We ran transition-state theory on HSE06-D3(BJ)//r2SCAN+rVV10 with a ωB97M-V cluster correction on the reaction O-Ta(NMe2)4* + H2O + H2O → O-Ta(NMe2)3(OH)* + HNMe2 + H2O (co-reactant's ligand exchange; following O-H* + Ta(NMe2)5 → O-Ta(NMe2)4* + HNMe2; the grafted Ta is bonded to one O of the surface) on α-cristobalite SiO2(101) slab with 4.9 single Si–OH groups per square nanometer of surface (1.63 nm² supercell) (remark: r2SCAN+rVV10 missed its lab check on barriers; a barrierless path may exist; the products lie above the transition state) and found that its base-10 log of the elementary-step rate constant, in s⁻¹, from the adsorbed initial state at 100 °C is 7.3, its base-10 log of the elementary-step rate constant, in s⁻¹, from the adsorbed initial state at 200 °C is 8.0, its base-10 log of the elementary-step rate constant, in s⁻¹, from the adsorbed initial state at 300 °C is 8.5 and its base-10 log of the elementary-step rate constant, in s⁻¹, from the adsorbed initial state at 400 °C is 8.8.
When the reaction AsH2* + H* → AsH* + H2(g) (elimination from an adsorbed fragment; the group's H leaves with the other site's H) at the two atoms of one dimer (Ge-AsH2 and Ge-H) on 2×1-reconstructed Ge(001), otherwise H-terminated (2.56 nm² surface cell) is calculated with transition-state theory on r2SCAN+rVV10 (remark: not checked against measurements), the log10[k(300 °C)/s⁻¹] is -0.9, the log10[k(400 °C)/s⁻¹] is 1.3 and the log10[k(500 °C)/s⁻¹] is 3.0.
We ran transition-state theory on ωB97M-V//r2SCAN+rVV10 on the reaction Ga(CH3)3(g) + H* → Ga(CH3)2* + CH4(g) (exchange with a surface group; the molecule's C atom bonds to the surface group's H atom, and the rest of the molecule stays on the surface) at a surface N adatom on 2×2-reconstructed GaN(0001) surface with N adatoms and H coverage (1.05 nm² surface cell) (remark: not checked against measurements; a lower path may exist) and found that its log10[k(700 °C)/s⁻¹], starting from the adsorbed state is 6.4, its log10[k(900 °C)/s⁻¹], starting from the adsorbed state is 7.6 and its log10[k(1100 °C)/s⁻¹], starting from the adsorbed state is 8.4.
We ran transition-state theory on r2SCAN+rVV10 on the reaction N-H* + Ta(NtBu)(NEtMe)3 → N-Ta(NtBu)(NEtMe)2* + HNEtMe (first ligand exchange) on θ-TaN(0001), with a full layer of NH in the places of the next N (0.89 nm² cell) (remark: this method missed its lab check on barriers; a higher saddle may lie on the way; crowded by its periodic images; its electronic state is in doubt) and found that its log10[k(100 °C)/s⁻¹], starting from the adsorbed state is -1.1, its log10[k(200 °C)/s⁻¹], starting from the adsorbed state is 1.9, its log10[k(300 °C)/s⁻¹], starting from the adsorbed state is 3.9 and its log10[k(400 °C)/s⁻¹], starting from the adsorbed state is 5.3.